Ge3Si2C [Cm] by optB88-vdW → density of states within about 0.2 eV of the Fermi energy 0.076 states/eV per atom
Ti5WCo4 [P4/mmm], at 2.5 GPa by LDA → density of states within about 0.2 eV of the Fermi energy 1.036 states/eV per atom
rhombohedral Ga2S2Se [R-3m] by r2SCAN → density of states within about 0.2 eV of the Fermi energy 0.117 states/eV per atom
tetragonal Fe-Rh-Al compound FeRh2Al3 [P4/mmm], +1.8% shear strain between [100] and [001] by OFR2 → density of states within about 0.2 eV of the Fermi energy 0.442 states/eV per atom, strain energy 1.698 meV/atom, shear stress 2.390 GPa
cubic Al [Fm-3m], +1.12% shear strain between [001] and [110] by PBEsol+D3(BJ) → density of states within about 0.2 eV of the Fermi energy 0.374 states/eV per atom, mean Fermi speed 14.77 10⁵ m/s, strain energy 0.456 meV/atom, shear stress 0.614 GPa
rhombohedral In2Li2SrP2 (indium lithium strontium phosphide) [R-3m] by rMS-RPBEl → density of states within about 0.2 eV of the Fermi energy 0.148 states/eV per atom
CeLi2In [P4/mmm], +3% shear strain between [001] and [100] by r2SCAN → density of states within about 0.2 eV of the Fermi energy 1.153 states/eV per atom, mean Fermi speed 2.471 10⁵ m/s, strain energy 2.110 meV/atom, shear stress 1.054 GPa
HgSnSTe [P4/mmm] by LAK → density of states within about 0.2 eV of the Fermi energy 0.256 states/eV per atom, mean Fermi speed 7.866 10⁵ m/s
tetragonal Co2PtGeSi2 [P4/mmm] by PBEsol → density of states within about 0.2 eV of the Fermi energy 0.668 states/eV per atom
In3PBi2 [P4/mmm] by PBEsol → density of states within about 0.2 eV of the Fermi energy 0.514 states/eV per atom
cubic Sn-Ga compound Sn3Ga [Pm-3m], on the lattice of Cu3Ga by r2SCAN → density of states within about 0.2 eV of the Fermi energy 0.371 states/eV per atom, second-order elastic constant C11 795.5 GPa, second-order elastic constant C12 814.6 GPa, second-order elastic constant C44 218.9 GPa, G_H 67.19 GPa, Hill-averaged Young's modulus 196.1 GPa
trigonal TaSn2S3Se3 [P3m1] by r2SCAN+D3(BJ) → density of states within about 0.2 eV of the Fermi energy 0.257 states/eV per atom
CaAg6Ge2 [P4/mmm], -2% biaxial strain in the (001) plane by r2SCAN → density of states within about 0.2 eV of the Fermi energy 0.297 states/eV per atom, half-trace of the in-plane stress tensor (compression negative) -1.219 GPa
Ti3Ag3Pt2 [R-3m] by HSE06 → density of states within about 0.2 eV of the Fermi energy 0.550 states/eV per atom
Co4RhAl5 [P4/mmm] by MS-B86bl (remark: doubtful) → density of states within about 0.2 eV of the Fermi energy 0.429 states/eV per atom
rhombohedral W2Hf3C5 (tungsten hafnium carbide) [R-3m], on the lattice of W2Ti3C5 by PBEsol → density of states within about 0.2 eV of the Fermi energy 0.283 states/eV per atom
orthorhombic Sr2CuPAs [Cmc21] by PBEsol → density of states within about 0.2 eV of the Fermi energy 0.584 states/eV per atom, G_H 21.42 GPa, Hill-averaged Young's modulus 55.49 GPa, ν (Hill average) 0.295, polycrystalline longitudinal elastic wave velocity v_l 4.055 km/s, transverse elastic wave velocity in the polycrystal 2.186 km/s
monoclinic Cu-Sn compound Cu7Sn3 [C2/m], +3% uniaxial strain along [001] by vdW-DF2 → density of states within about 0.2 eV of the Fermi energy 0.317 states/eV per atom
rock-salt HfC [Fm-3m] by PBEsol → density of states within about 0.2 eV of the Fermi energy 0.142 states/eV per atom, G_H 194.5 GPa, Hill-averaged Young's modulus 465.0 GPa, second-order elastic constant C11 553.6 GPa, second-order elastic constant C12 104.9 GPa, second-order elastic constant C44 176.8 GPa; vs expt.: shear modulus 193 GPa (300 K), Young's modulus 420 GPa (rocksalt, 298 K), C11 500 GPa (B1 NaCl, 298 K), C12 114 GPa (B1 NaCl, 298 K), C44 180 GPa (B1 NaCl, 298 K)
tetragonal Mg-Zr-Mo compound MgZr2Mo [P4/mmm] by MN12-SX → density of states within about 0.2 eV of the Fermi energy 0.735 states/eV per atom, mean Fermi speed 4.214 10⁵ m/s
orthorhombic B3N2As [Fmm2] by r2SCAN+D4 → density of states within about 0.2 eV of the Fermi energy 0.104 states/eV per atom
tetragonal Lu-Pd-In compound Lu4Pd5In [P4/mmm] by HSE06 → density of states within about 0.2 eV of the Fermi energy 0.484 states/eV per atom
hexagonal V-Ni-Ga compound VNiGa [P63/mmc] by LDA → density of states within about 0.2 eV of the Fermi energy 0.949 states/eV per atom
hexagonal Mo4AlRuN2 (molybdenum aluminum ruthenium nitride) [P-6m2], -1.5% uniaxial strain along [11-20], other dimensions held by r2SCAN → density of states within about 0.2 eV of the Fermi energy 0.594 states/eV per atom, strain energy 3.173 meV/atom, σ (uniaxial, tension positive) -5.557 GPa
orthorhombic Al-W-Mo compound Al3W3Mo2 [Cmm2] by PBEsol → density of states within about 0.2 eV of the Fermi energy 0.462 states/eV per atom
trigonal RePtSe2Te2 [P-3m1] by LDA → density of states within about 0.2 eV of the Fermi energy 0.869 states/eV per atom, spin polarization around the Fermi energy 0.93 %, maximum site-projected spin moment 0.227 Bohr magnetons
tetragonal Ir-Co compound Ir3Co2 [I4/mmm] by LDA → density of states within about 0.2 eV of the Fermi energy 1.359 states/eV per atom, spin polarization around the Fermi energy 0.81 %, maximum site-projected spin moment 0.906 Bohr magnetons
tetragonal W-Rh compound WRh3 [I4/mmm] by PBEsol → density of states within about 0.2 eV of the Fermi energy 0.693 states/eV per atom, G_H 171.9 GPa, Hill-averaged Young's modulus 436.9 GPa, total-energy difference E − E_P63/mmc 49.03 meV/atom, ν (Hill average) 0.270, polycrystalline longitudinal elastic wave velocity v_l 6.097 km/s
monoclinic TiNb2TaC4 (titanium niobium tantalum carbide) [P2/m] by LDA → density of states within about 0.2 eV of the Fermi energy 0.344 states/eV per atom
Zn3CuS4 [P-43m] by PBEsol+SOC (remark: doubtful: the average over energy may be far from the value at the Fermi level itself, and can even change the other way) → density of states within about 0.2 eV of the Fermi energy 0.596 states/eV per atom
WC-type ZrTe by r2SCAN → density of states within about 0.2 eV of the Fermi energy 0.142 states/eV per atom, G_H 59.40 GPa, Hill-averaged Young's modulus 148.7 GPa, second-order elastic constant C11 138.1 GPa, second-order elastic constant C12 61.58 GPa, second-order elastic constant C13 80.28 GPa
orthorhombic KMn2H7 (potassium manganese hydride) [Cmmm] by r2SCAN → density of states within about 0.2 eV of the Fermi energy 0.151 states/eV per atom, spin polarization around the Fermi energy -20.61 %